With DFT-PBEsol, we obtain for rock-salt ZrN in Fm-3m (+3% biaxial strain parallel to (111), zero out-of-plane strain) a resistivity times mean free path, ρλ (in the basal plane) of 6.915 10⁻¹⁶ Ω m², a resistivity times mean free path, ρλ (along c) of 6.947 10⁻¹⁶ Ω m², an energy relative to the unstrained cell of 37.76 meV/atom and a mean in-plane stress, positive in tension of 16.10 GPa.
With DFT-PBEsol, we obtain for Ca2LaSc in P4mm (on the lattice of Ca2LaY) a resistivity times mean free path, ρλ (in the basal plane) of 36.80 10⁻¹⁶ Ω m² and a resistivity times mean free path, ρλ (along c) of 43.00 10⁻¹⁶ Ω m².
Calculations on PtAgCu in I4mm with DFT-PBEsol yield a resistivity times mean free path, ρλ (in the basal plane) of 7.443 10⁻¹⁶ Ω m², a resistivity times mean free path, ρλ (along c) of 11.87 10⁻¹⁶ Ω m², a Poisson's ratio (Hill average) of 0.355, a longitudinal speed of sound in a polycrystal of 4.264 km/s, a transverse speed of sound in a polycrystal of 2.021 km/s and an elastic Debye temperature of 278.9 K.
With DFT-PBEsol, we obtain for rhombohedral Ca2Pd3Zn in R-3m a resistivity times mean free path, ρλ (in the basal plane) of 20.82 10⁻¹⁶ Ω m², a resistivity times mean free path, ρλ (along c) of 14.20 10⁻¹⁶ Ω m², a Poisson's ratio (Hill average) of 0.316, a longitudinal speed of sound in a polycrystal of 4.600 km/s, a transverse speed of sound in a polycrystal of 2.385 km/s and an elastic Debye temperature of 302.1 K.
Calculations on tetragonal TiTa3 in P4/mmm with DFT-PBEsol yield a resistivity times mean free path, ρλ (in the basal plane) of 4.655 10⁻¹⁶ Ω m² and a resistivity times mean free path, ρλ (along c) of 4.094 10⁻¹⁶ Ω m².
With DFT-r2SCAN, we obtain for RhNiZn2 in P4/mmm a resistivity times mean free path, ρλ (in the basal plane) of 12.46 10⁻¹⁶ Ω m² and a resistivity times mean free path, ρλ (along c) of 14.50 10⁻¹⁶ Ω m².
Calculations on tetragonal RuRhNiAl3 in P4mm with DFT-PBEsol yield a resistivity times mean free path, ρλ (in the basal plane) of 13.85 10⁻¹⁶ Ω m², a resistivity times mean free path, ρλ (along c) of 25.61 10⁻¹⁶ Ω m², a Poisson's ratio (Hill average) of 0.261, a longitudinal speed of sound in a polycrystal of 6.838 km/s, a transverse speed of sound in a polycrystal of 3.888 km/s and an elastic Debye temperature of 551.3 K.
With DFT-PBEsol, we obtain for ZrCuGa in P-6m2 a resistivity times mean free path, ρλ (in the basal plane) of 25.58 10⁻¹⁶ Ω m², a resistivity times mean free path, ρλ (along c) of 45.53 10⁻¹⁶ Ω m², a Poisson's ratio (Hill average) of 0.248, a longitudinal speed of sound in a polycrystal of 5.623 km/s, a transverse speed of sound in a polycrystal of 3.256 km/s and an elastic Debye temperature of 425.7 K.
With DFT-r2SCAN, we obtain for HfVAl2 in I4/mmm a resistivity times mean free path, ρλ (in the basal plane) of 12.84 10⁻¹⁶ Ω m² and a resistivity times mean free path, ρλ (along c) of 14.04 10⁻¹⁶ Ω m².
With DFT-PBEsol, we obtain for GeHf2SiSb2 in P-4m2 a resistivity times mean free path, ρλ (in the basal plane) of 13.62 10⁻¹⁶ Ω m², a resistivity times mean free path, ρλ (along c) of 46.23 10⁻¹⁶ Ω m², a Poisson's ratio (Hill average) of 0.198, a longitudinal speed of sound in a polycrystal of 4.869 km/s, a transverse speed of sound in a polycrystal of 2.987 km/s and an elastic Debye temperature of 362.9 K.
Calculations on tetragonal ScAg2Ga in P4/mmm with DFT-r2SCAN yield a resistivity times mean free path, ρλ (in the basal plane) of 12.29 10⁻¹⁶ Ω m² and a resistivity times mean free path, ρλ (along c) of 24.19 10⁻¹⁶ Ω m².
With DFT-PBEsol, we obtain for Zr2VZn in P4/mmm (on the lattice of Ti2VZn) a resistivity times mean free path, ρλ (in the basal plane) of 6.344 10⁻¹⁶ Ω m² and a resistivity times mean free path, ρλ (along c) of 10.21 10⁻¹⁶ Ω m².
Calculations on tetragonal CaLa2Mg in P4/mmm (at the lattice parameters of CaLa2Zn) with DFT-PBEsol yield a resistivity times mean free path, ρλ (in the basal plane) of 20.89 10⁻¹⁶ Ω m² and a resistivity times mean free path, ρλ (along c) of 23.74 10⁻¹⁶ Ω m².
With SG4, we obtain for rhombohedral LaNiGe2 in R-3m a resistivity times mean free path, ρλ (in the basal plane) of 19.16 10⁻¹⁶ Ω m² and a resistivity times mean free path, ρλ (along c) of 18.77 10⁻¹⁶ Ω m².
With DFT-PBEsol, we obtain for hexagonal LuZr3 in P-6m2 a resistivity times mean free path, ρλ (in the basal plane) of 15.62 10⁻¹⁶ Ω m², a Poisson's ratio (Hill average) of 0.283, a longitudinal speed of sound in a polycrystal of 4.187 km/s, a transverse speed of sound in a polycrystal of 2.304 km/s and an elastic Debye temperature of 267.2 K.
Calculations on tetragonal MoAgZn2 in P4/mmm with DFT-r2SCAN yield a resistivity times mean free path, ρλ (in the basal plane) of 11.02 10⁻¹⁶ Ω m² and a resistivity times mean free path, ρλ (along c) of 13.84 10⁻¹⁶ Ω m².
Calculations on MgVGe in P4/nmm with DFT-PBEsol yield a resistivity times mean free path, ρλ (in the basal plane) of 13.45 10⁻¹⁶ Ω m², a resistivity times mean free path, ρλ (along c) of 110.5 10⁻¹⁶ Ω m², a Poisson's ratio (Hill average) of 0.271, a longitudinal speed of sound in a polycrystal of 5.769 km/s, a transverse speed of sound in a polycrystal of 3.236 km/s and an elastic Debye temperature of 422.1 K.
Calculations on hexagonal NbS in P-6m2 with DFT-r2SCAN yield a resistivity times mean free path, ρλ (in the basal plane) of 9.797 10⁻¹⁶ Ω m², a resistivity times mean free path, ρλ (along c) of 6.412 10⁻¹⁶ Ω m² and an energy relative to the NiAs type structure of 1.72 meV/atom.
With DFT-PBEsol, we obtain for SrCu2Ga in R-3m a resistivity times mean free path, ρλ (in the basal plane) of 9.147 10⁻¹⁶ Ω m² and a resistivity times mean free path, ρλ (along c) of 33.12 10⁻¹⁶ Ω m².
Calculations on tetragonal YScGe in P4/nmm with DFT-PBEsol yield a resistivity times mean free path, ρλ (in the basal plane) of 19.57 10⁻¹⁶ Ω m², a resistivity times mean free path, ρλ (along c) of 22.79 10⁻¹⁶ Ω m², a Poisson's ratio (Hill average) of 0.229, a longitudinal speed of sound in a polycrystal of 5.385 km/s, a transverse speed of sound in a polycrystal of 3.194 km/s and an elastic Debye temperature of 373.4 K.
Calculations on BaPdCuAl in R3m with DFT-r2SCAN yield a resistivity times mean free path, ρλ (in the basal plane) of 11.69 10⁻¹⁶ Ω m² and a resistivity times mean free path, ρλ (along c) of 42.33 10⁻¹⁶ Ω m².
With DFT-r2SCAN, we obtain for tetragonal ScCdAg2 in P4mm a resistivity times mean free path, ρλ (in the basal plane) of 12.15 10⁻¹⁶ Ω m² and a resistivity times mean free path, ρλ (along c) of 11.14 10⁻¹⁶ Ω m².
Calculations on rhombohedral CdB in R-3m (at the lattice parameters of MgB) with r2SCAN+rVV10 yield a resistivity times mean free path, ρλ (in the basal plane) of 8.873 10⁻¹⁶ Ω m² and a resistivity times mean free path, ρλ (along c) of 10.78 10⁻¹⁶ Ω m².
With DFT-r2SCAN, we obtain for tetragonal VTa2Mo in P4/mmm a resistivity times mean free path, ρλ (in the basal plane) of 5.114 10⁻¹⁶ Ω m² and a resistivity times mean free path, ρλ (along c) of 5.355 10⁻¹⁶ Ω m².
Calculations on CuO in P42/mmc (on the lattice of AgO) with DFT-r2SCAN yield a resistivity times mean free path, ρλ (in the basal plane) of 20.68 10⁻¹⁶ Ω m² and a resistivity times mean free path, ρλ (along c) of 10.79 10⁻¹⁶ Ω m².
Calculations on tetragonal MgZr in P4/nmm with DFT-r2SCAN yield a resistivity times mean free path, ρλ (in the basal plane) of 13.56 10⁻¹⁶ Ω m² and a resistivity times mean free path, ρλ (along c) of 27.64 10⁻¹⁶ Ω m².
Calculations on Hf2AlC in R-3m with DFT-PBEsol yield a resistivity times mean free path, ρλ (in the basal plane) of 13.68 10⁻¹⁶ Ω m², a resistivity times mean free path, ρλ (along c) of 60.97 10⁻¹⁶ Ω m², a Poisson's ratio (Hill average) of 0.221, a longitudinal speed of sound in a polycrystal of 5.129 km/s, a transverse speed of sound in a polycrystal of 3.070 km/s and an elastic Debye temperature of 399.1 K.
With DFT-PBEsol, we obtain for BaCuSi in P-6m2 a resistivity times mean free path, ρλ (in the basal plane) of 11.05 10⁻¹⁶ Ω m² and a resistivity times mean free path, ρλ (along c) of 90.58 10⁻¹⁶ Ω m².
Calculations on tetragonal Mo2CuAl in P4/mmm with DFT-PBEsol yield a resistivity times mean free path, ρλ (in the basal plane) of 8.049 10⁻¹⁶ Ω m² and a resistivity times mean free path, ρλ (along c) of 12.79 10⁻¹⁶ Ω m².
Calculations on tetragonal AuAg2Zn in I4/mmm with DFT-r2SCAN yield a resistivity times mean free path, ρλ (in the basal plane) of 9.209 10⁻¹⁶ Ω m² and a resistivity times mean free path, ρλ (along c) of 8.566 10⁻¹⁶ Ω m².
With r2SCAN+rVV10, we obtain for VNiGa in I4mm (on the lattice of VRuGa) a resistivity times mean free path, ρλ (in the basal plane) of 8.749 10⁻¹⁶ Ω m² and a resistivity times mean free path, ρλ (along c) of 10.25 10⁻¹⁶ Ω m².
Calculations on tetragonal Zr2AgIn in P4/mmm with DFT-r2SCAN yield a resistivity times mean free path, ρλ (in the basal plane) of 10.38 10⁻¹⁶ Ω m² and a resistivity times mean free path, ρλ (along c) of 24.57 10⁻¹⁶ Ω m².